DFT results

According to PBE0-D3(BJ), the gas-phase reaction HfCpBr3 → HfCpBr2 + Br (remark: not checked against measurements) has a bond dissociation enthalpy at 298 K of 414.7 kJ mol⁻¹ and an entropy change of the reaction at 298 K and 1 bar of 137 J/(mol K).
At the HSE06 level, a lithium-on-hafnium substitution in monoclinic hafnium dioxide (charge state -3) (remark: rough, as an atom is too loosely held to be harmonic) shows a minimum principal value of the onsite force-constant tensor Φ$_{ii}$ of the lithium atom of 1.8 eV/Å², an intermediate principal value of the onsite force-constant tensor Φ$_{ii}$ of the lithium atom of 2.6 eV/Å² and an on-site IFC of Li (stiffest axis) of 4.3 eV/Å².
At the HSE06 on r2SCAN geometries level, a Ga atom (bonded to 4 O; to 5 O without the defect; 2.20 Å from the defect) at an O vacancy (charge +2; the missing O was bonded to 1 In and 3 Ga; nearest metals In at 2.0 Å, Ga at 2.2 Å, Ga at 2.4 Å, Ga at 2.8 Å and Ga at 3.3 Å) in amorphous In-Ga-O with In:Ga = 1:5 (remark: such values missed their lab check; a learned potential made the glass; includes a lasting rearrangement of the glass) shows a ⁷¹Ga QCC (C_Q) of 18.6 MHz.
At the PBEsol on rescaled r2SCAN geometries level, a free-standing 0.68 nm thick (110) film of MoSi2 (I4/mmm) (3 atomic layers, with 5.6 Cl atoms/nm² adsorbed in an ordered layer on the top face, 300 K, current along [1-1-1]) (remark: not checked against measurements) shows a ballistic conductance divided by width (G$_{b}$/W) of 5.88 G₀/nm, a Sharvin conductance per unit cross section G$_{Sh}$/A of 0.672 ×10¹⁵ S/m², an area-normalized ballistic conductance relative to bulk of 4.32, a conductivity normalised by its bulk value at the same constant τ of 2.29 and a ballistic conductance relative to the clean film along the same crystal direction of 1.10.